We ran PET-OMat-S (machine-learned potential) on B2PAs [P-4m2] (at 12 GPa) and found that its volume per atom is 11.9 Å³/atom. We ran HSE06 hybrid DFT on Th3P4-type Hf$_3$N$_4$ and found that its wavenumber of the lowest-lying optical phonon at the Brillouin zone centre (negative if imaginary) is 95.02 cm-1.